r2SCAN meta-GGA predicts that an Au atom occupying a Ti lattice site (AuTi) in AlTi2N (P63/mmc) has a net Bader charge of gold of -1.85 e, an Au magnetic moment of 0 μB, a relaxation volume ΔV_rel of 5.8 Å3, a closest Au-Al contact of 2.48 Å, a closest Au-N contact of 2.73 Å and a closest Au-Ti contact of 3.06 Å.
r2SCAN meta-GGA gives an extra Au atom in amorphous Ti38B25N37 (relaxed from the largest voids, mean over sites) (remark: a learned potential made the glass) a Bader effective charge of Au at the easiest hop's saddle, positive for electron loss of -0.64 e, a volume assigned to gold by Bader partitioning at the transition state of the lowest-activation-energy hop of 21.4 Å3, a magnetic moment of Au at the saddle point of the lowest-barrier hop of 0 μB and a nearest-neighbor distance of Au at the saddle point of the lowest-barrier hop of 2.10 Å.
r2SCAN meta-GGA predicts that an Au atom occupying an Al lattice site (AuAl) in Al2Pt (Fm-3m) has a net Bader charge of gold of -0.62 e, an Au magnetic moment of 0 μB, a relaxation volume ΔV_rel of 3.7 Å3, a closest Au-Pt contact of 2.69 Å and a closest Au-Al contact of 2.92 Å.
r2SCAN meta-GGA gives vacancy-assisted Au migration in MoN (Pnma) (on the Mo site, paired with a V_Mo, axes b < c < a) (remark: a structure wasn't relaxed in its final electronic state) a Q_Bader(Au), lowest-energy state of 0.40 e, a magnetic moment of Au in the lowest-energy state of 0 μB, a ΔV_rel (ground state) of 2.6 Å3 and a closest Au-N contact in the lowest-energy structure of 2.01 Å.
r2SCAN meta-GGA predicts that vacancy-assisted Au migration in TaTiN2 (I41/amd) (atomically ordered alloy, impurity substituting for nitrogen and paired with a vacant nitrogen site) has a net Bader charge of the Au atom in the transition state of -1.15 e, an Au magnetic moment at the saddle point of 0 μB, a defect relaxation volume in the saddle-point configuration of 21.4 Å3, a minimum Au-Ti distance at the transition state of 2.39 Å, a minimum Au-N distance at the transition state of 2.47 Å and a minimum Au-Ta distance at the transition state of 2.47 Å.